HgGaSe2Br (P2/m) | GGA-PBEsol | E_f: -0.26 eV per atom